First-principles data

With SevenNet-l3i5 (machine-learned potential), we obtain for Hf$_5$Al$_2$C$_3$ (space group R$\bar{3}$m) a bulk modulus of 141 GPa.
With PBEsol, we obtain for V substituting for Ta in TaNbN2 (space group P-6m2) (25% V) a density of states within about 0.4 eV of the Fermi level of 0.217 states/eV per atom.
With PW91, we obtain for a neutral N interstitial in Cu3Au5 (space group I4/mmm) (32-atom cell, Au-rich) (remark: doubtful: it includes the strain energy of another functional's geometry) a defect formation energy of 2.87 eV.
Calculations on CuPt-ordered Ga$_{0.5}$Al$_{0.5}$As(11$\bar{2}$0) surface (6.1 Å film) with WC yield an ionization potential of 5.15 eV.